Simulation summary

When Au1 Ca2 In1 (space group P4/mmm) is calculated with r2SCAN, the density ρ is 6.29 g cm⁻³, the ΔE vs. competing phases is 30 meV atom⁻¹, the cohesive energy is 3.19 eV atom⁻¹ and the total DOS at the Fermi energy is 0.57 per eV per atom. We ran rev-vdW-DF2 on Bi1 In2 Sb1 (space group I-42d) and found that its density ρ is 6.22 g cm⁻³, its ΔE vs. competing phases is 29 meV atom⁻¹ and its total DOS at the Fermi energy is 0.03 per eV per atom. When Al1 Ca2 Rh2 (space group Immm) is calculated with r2SCAN, the density ρ is 5.09 g cm⁻³, the ΔE vs. competing phases is 5 meV atom⁻¹, the cohesive energy is 4.40 eV atom⁻¹ and the total DOS at the Fermi energy is 0.42 per eV per atom. When iron antimonate (FeSbO4) (space group Cmmm) is calculated with r2SCAN+U, the density ρ is 6.01 g cm⁻³ and the ΔE vs. competing phases is -75 meV atom⁻¹. When FeSbO4 (rutile, P42/mnm) is measured, the density is 6 g/cm³ (powder).